Computed values

* triclinic bismuth cadmium niobium oxide Bi₆CdNb₃O₁₈ in P1: r2SCAN meta-GGA net magnetic moment 0.04 μB per atom
* rhombohedral intermetallic Sc₂Pd₃Au₃ in R32: r2SCAN meta-GGA field gradient Vzz (Sc) 2.15 ×10²¹ V/m², field gradient's asymmetry (Sc) 0.00, quadrupole coupling size (Sc) 11.4 MHz, highest NQR line (Sc) 2.45 MHz, field gradient Vzz (Pd) -9.15 ×10²¹ V/m², field gradient's asymmetry (Pd) 0.01
* monoclinic Sc₆SiSe₂S₃ in C2/m: r2SCAN meta-GGA electrons per atom (filled shells, S 3p) 4.8, band centre from the Fermi level (filled shells, S 3p) -5.49 eV
* cubic intermetallic La₄CoZn in F4̄3m: r2SCAN meta-GGA colour CIELAB (L*) 85, colour CIELAB (a*) -1, colour CIELAB (b*) 3, colour CIELAB (C*) 3